Simulation summary

According to r2SCAN+rVV10, Mn6 cluster adsorbed on clean AlN(10-10) (unreacted adsorbed state) (remark: this method missed its lab check; a larger cell may hold a lower, longer shape) has an energy of the heaped or upright form less the flat-lying form of -0.22 eV.
According to r2SCAN, Cl replacing O in the TaN(001) / a-HfO2 / TaN(001) stack (2.0 Å from the outermost atomic plane of the electrode at interface 1, coordinated by 3 Hf and 1 Ta, 8.0×10¹³ cm⁻²) (remark: one site in one model; not checked against measurements) has a formation energy at the electrode's Fermi level (against Cl2 molecules and O2 molecules) of 4.39 eV.
According to scalar-relativistic MP2, a pair of neutral He and Ti atoms in vacuum (pair energy minus the sum of the isolated-atom energies, lowest state found) (remark: not checked against measurements) has an interaction energy (2 Å apart) of 0.746 eV, an interaction energy (2.2 Å apart) of 0.546 eV and an interaction energy (2.4 Å apart) of 0.392 eV.
At the RPBE level, Cu_5 on Ru(0001)-(2×2)-O (0.25 ML, hcp sites) (minimum-energy configuration found, non-reacted with the surface) (remark: the same calculation in r2SCAN+rVV10 missed its lab check; rests on an intact structure that is metastable against reacting with the surface) shows a binding energy per atom against isolated adatoms (positive if bound) of 0.21 eV, an energy to detach one atom as an isolated adatom of 0.29 eV, an energy per atom relative to the bulk metal of 0.51 eV, a binding energy per atom against free atoms (positive if bound) of 2.52 eV and an energy to split into adsorbed clusters of 3 and 2 atoms of 0.47 eV.
According to HSE06-D3//r2SCAN+rVV10, WF6 adsorbed on bare monoclinic ZrO2(-111) (coverage 0.75 per nm², reacted: split into WF5 (on O and Zr) and F (on Zr), 1 W-F bond opened) (remark: not checked against measurements; other products may be lower) has a reactive adsorption energy from the gas (negative if exothermic) of -2.80 eV.
At the detailed balance with unit sticking on r2SCAN+rVV10//rev-vdW-DF2 level, SiI3N(CH3)2 adsorbed on Si-terminated C54-TiSi2(111) (remark: the same calculation in rev-vdW-DF2 missed its lab check on binding energies) shows a log10 of the desorption rate constant in s⁻¹ (200 °C) of 9.7, a log10 of the desorption rate constant in s⁻¹ (300 °C) of 11.2 and a log10 of the desorption rate constant in s⁻¹ (400 °C) of 12.2.
At the CCSD(T)//PBE0-D3(BJ) level, the gas-phase reaction GeMe2 → GeMe + Me (remark: a structure keeps a stray imaginary mode) shows a bond dissociation enthalpy at 298 K of 265.2 kJ/mol.
At the harmonic transition-state theory on r2SCAN+rVV10//rev-vdW-DF2 level, AlCl2F* → AlCl2* + F* on Al/Co-terminated CoAl(110) (remark: the same calculation in rev-vdW-DF2 missed its lab check on barriers; no saddle was found on the path; the slab's lower magnetic state isn't used) shows a log10 of the forward rate constant in s⁻¹ (200 °C) of 8.2, a log10 of the forward rate constant in s⁻¹ (300 °C) of 9.2, a log10 of the forward rate constant in s⁻¹ (400 °C) of 10.0, a log10 of the backward rate constant in s⁻¹ (300 °C, per site at unit coverages) of 13.1 and a log10 of the reaction probability per collision from the gas (300 °C) of 0.0.